DFT results

| Compound | System | Functional | Remark | Vacuum level at the polarization's positive face minus that at its negative face [eV] |
|---|---|---|---|---|
| freestanding HfO2 membrane with (101) faces and 8 cation layers, derived from the polar oIII polymorph (Pca2_1) | polar axis along c, 5 H2O adsorbed on each surface per 36 Å² cell | PBEsol on r²SCAN+rVV10 geometries | not checked against measurements; it may have no barrier to the lower form; some molecules are loosely bound and turn easily; sensitive to the arrangement of H; only metastable | -2.80 |
| freestanding ZrO2 membrane with (111) faces and 5 cation layers, derived from the polar oIII polymorph (Pca2_1) | polar axis along c, 1 HF adsorbed on each surface per 46 Å² cell | LDA on r²SCAN+rVV10 geometries | not checked against measurements; it may have no barrier to the lower form; sensitive to the arrangement of H; only metastable | -1.36 |
| freestanding Hf0.5Zr0.5O2 membrane with (100) faces and 6 cation layers, derived from the polar oIII polymorph (Pca2_1) | [001] polar axis, Hf and Zr on alternating atomic planes, H2O adsorbed on both surfaces at 3 per 26 Å² each | r²SCAN on r²SCAN+rVV10 geometries | not checked against measurements; some molecules are loosely bound and turn easily; sensitive to the arrangement of H | -1.31 |